Calculated properties

[r2SCAN on HSE06 geometries] α-quartz SiO2 [P3221], Mg on Si's site next to interstitial F, charge -2, spin 1/2, about C1 symmetry, nucleus: O with 2 Si at 1.59 to 1.69 Å, 2.34 Å from the atom with the most spin (remark: in a test radical the isotropic part was over 25% off the all-electron value): isotropic hyperfine parameter a for ¹⁷O = -14.2 MHz, A_dip(¹⁷O) (A∥ = A_iso + 2A_dip) = -12.0 MHz
[hybrid DFT (HSE06)] m-hafnium oxide, substitutional iron impurity at the hafnium site, charge +1, spin 5/2, about C1 symmetry, nucleus: O with 1 Fe at 2.05 Å and 3 Hf at 2.10 to 2.22 Å, 2.05 Å from the atom with the most spin: isotropic hyperfine parameter a for ¹⁷O = -13.6 MHz, A_dip(¹⁷O) (A∥ = A_iso + 2A_dip) = -3.54 MHz, ¹⁷O CQ = -1.81 MHz, asymmetry parameter of the electric-field-gradient (EFG) tensor = 0.30, N↑ − N↓ in the atom's Voronoi cell = 0.120 electrons, s-projected spin magnetization within the atom's PAW sphere = 0.008 electrons